First-principles data

According to r2SCAN+U, NbNiSr2O6 (I4/m, no. 87) has a reflectivity (450 nm) of 16 %, a reflectivity (550 nm) of 11 %, a reflectivity (633 nm) of 14 % and a reflectivity (650 nm) of 14 %. At the DFT (r2SCAN) level, In9Ni2 (P2/m, no. 10) shows a reflectivity (450 nm) of 75 %, a reflectivity (550 nm) of 74 %, a reflectivity (633 nm) of 75 % and a reflectivity (650 nm) of 75 %. According to DFT (r2SCAN), ZrY2P3 (I4/mmm, no. 139) has a reflectivity (450 nm) of 37 %, a reflectivity (550 nm) of 35 %, a reflectivity (633 nm) of 32 % and a reflectivity (650 nm) of 32 %. According to DFT (r2SCAN), Al2GaRh3 (P4/mmm, no. 123) has a reflectivity (450 nm) of 44 %, a reflectivity (550 nm) of 42 %, a reflectivity (633 nm) of 46 % and a reflectivity (650 nm) of 46 %. According to DFT (r2SCAN), La9Mg5Ni4 (P4/mmm) has a reflectivity (450 nm) of 52 %, a reflectivity (550 nm) of 57 %, a reflectivity (633 nm) of 58 % and a reflectivity (650 nm) of 59 %. At the DFT (r2SCAN) level, InZn2Rh4Hf (P4/mmm, no. 123) shows a reflectivity (450 nm) of 51 %, a reflectivity (550 nm) of 50 %, a reflectivity (633 nm) of 52 % and a reflectivity (650 nm) of 52 %. According to DFT (r2SCAN), V3Cr2Pd (P4/mmm) has a reflectivity (450 nm) of 57 %, a reflectivity (550 nm) of 55 %, a reflectivity (633 nm) of 54 % and a reflectivity (650 nm) of 55 %. At the DFT (r2SCAN) level, Ca2ZrRh4As3 (P-4m2) shows a reflectivity (450 nm) of 47 %, a reflectivity (550 nm) of 46 %, a reflectivity (633 nm) of 47 % and a reflectivity (650 nm) of 46 %. According to DFT (r2SCAN), SrY12Ni6 (Im-3) has a reflectivity (450 nm) of 55 %, a reflectivity (550 nm) of 55 %, a reflectivity (633 nm) of 57 % and a reflectivity (650 nm) of 55 %. At the DFT (r2SCAN) level, Pd2YGe2 (P4/nmm, no. 129) shows a reflectivity (450 nm) of 40 %, a reflectivity (550 nm) of 48 %, a reflectivity (633 nm) of 62 % and a reflectivity (650 nm) of 63 %. At the DFT (r2SCAN) level, Ba2MgCu3Sn4 (P-4m2) shows a reflectivity (450 nm) of 42 %, a reflectivity (550 nm) of 38 %, a reflectivity (633 nm) of 45 % and a reflectivity (650 nm) of 46 %. According to DFT (r2SCAN), Pt4Pd3Cr (I4/mmm, no. 139) has a reflectivity (450 nm) of 67 %, a reflectivity (550 nm) of 72 %, a reflectivity (633 nm) of 74 % and a reflectivity (650 nm) of 73 %. According to DFT (r2SCAN), AlNbTa6 (Cmmm, no. 65) has a reflectivity (450 nm) of 49 %, a reflectivity (550 nm) of 58 %, a reflectivity (633 nm) of 63 % and a reflectivity (650 nm) of 64 %. At the DFT (r2SCAN) level, PdAu6Zn (I4/mmm) shows a reflectivity (450 nm) of 50 %, a reflectivity (550 nm) of 57 %, a reflectivity (633 nm) of 61 % and a reflectivity (650 nm) of 63 %. At the r2SCAN+U level, Sr3Fe2ScO9 (P-3m1) shows a reflectivity (450 nm) of 25 %, a reflectivity (550 nm) of 18 %, a reflectivity (633 nm) of 20 % and a reflectivity (650 nm) of 20 %. At the DFT (r2SCAN) level, AlCaGe (Pnma, no. 62) shows a reflectivity (450 nm) of 51 %, a reflectivity (550 nm) of 47 %, a reflectivity (633 nm) of 47 % and a reflectivity (650 nm) of 48 %. According to DFT (r2SCAN), Au2CuMg8 (Immm, no. 71) has a reflectivity (450 nm) of 75 %, a reflectivity (550 nm) of 73 %, a reflectivity (633 nm) of 68 % and a reflectivity (650 nm) of 66 %. At the DFT (r2SCAN) level, Nb5Si2P (I4/mcm, no. 140) shows a reflectivity (450 nm) of 48 %, a reflectivity (550 nm) of 51 %, a reflectivity (633 nm) of 53 % and a reflectivity (650 nm) of 54 %. At the DFT (r2SCAN) level, PtRu2Y3 (P4/mmm, no. 123) shows a reflectivity (450 nm) of 43 %, a reflectivity (550 nm) of 45 %, a reflectivity (633 nm) of 57 % and a reflectivity (650 nm) of 58 %. According to DFT (r2SCAN), GaInIrSr (R3m, no. 160) has a reflectivity (450 nm) of 55 %, a reflectivity (550 nm) of 56 %, a reflectivity (633 nm) of 58 % and a reflectivity (650 nm) of 57 %. At the DFT (r2SCAN) level, BiGaIn4 (P4/mmm, no. 123) shows a reflectivity (450 nm) of 85 %, a reflectivity (550 nm) of 85 %, a reflectivity (633 nm) of 85 % and a reflectivity (650 nm) of 86 %. At the DFT (r2SCAN) level, Y2Sc4Ge3O2 (I4/mmm) shows a reflectivity (450 nm) of 41 %, a reflectivity (550 nm) of 40 %, a reflectivity (633 nm) of 41 % and a reflectivity (650 nm) of 41 %. According to DFT (r2SCAN), Ti4CP2 (Pbam, no. 55) has a reflectivity (450 nm) of 39 %, a reflectivity (550 nm) of 41 %, a reflectivity (633 nm) of 43 % and a reflectivity (650 nm) of 44 %. At the DFT (r2SCAN) level, CrB-type VB (Cmcm) shows a reflectivity (450 nm) of 47 %, a reflectivity (550 nm) of 47 %, a reflectivity (633 nm) of 54 % and a reflectivity (650 nm) of 55 %. According to DFT (r2SCAN), Sr3Si5 (P-62m) has a reflectivity (450 nm) of 46 %, a reflectivity (550 nm) of 40 %, a reflectivity (633 nm) of 37 % and a reflectivity (650 nm) of 37 %. At the r2SCAN+rVV10 level, Sr6Sb2ON (Fm-3m, no. 225) shows a reflectivity (450 nm) of 29 %, a reflectivity (550 nm) of 21 %, a reflectivity (633 nm) of 13 % and a reflectivity (650 nm) of 12 %. At the DFT (r2SCAN) level, CdSr3Li (Cmcm, no. 63) shows a reflectivity (450 nm) of 45 %, a reflectivity (550 nm) of 52 %, a reflectivity (633 nm) of 67 % and a reflectivity (650 nm) of 69 %. At the DFT (r2SCAN) level, V4CP2N (P-3m1) shows a reflectivity (450 nm) of 50 %, a reflectivity (550 nm) of 55 %, a reflectivity (633 nm) of 53 % and a reflectivity (650 nm) of 54 %. At the DFT (r2SCAN) level, Mg2ZnIn (P4/mmm) shows a reflectivity (450 nm) of 84 %, a reflectivity (550 nm) of 83 %, a reflectivity (633 nm) of 75 % and a reflectivity (650 nm) of 73 %. According to DFT (r2SCAN), RuPdZnSn (Pmmm) has a reflectivity (450 nm) of 44 %, a reflectivity (550 nm) of 42 %, a reflectivity (633 nm) of 47 % and a reflectivity (650 nm) of 48 %. According to DFT (r2SCAN), ZnRh2Ni2 (C2/m, no. 12) has a reflectivity (450 nm) of 65 %, a reflectivity (550 nm) of 69 %, a reflectivity (633 nm) of 70 % and a reflectivity (650 nm) of 70 %. According to DFT (r2SCAN), Zn2Ga6Al (R3) has a reflectivity (450 nm) of 86 %, a reflectivity (550 nm) of 85 %, a reflectivity (633 nm) of 86 % and a reflectivity (650 nm) of 86 %.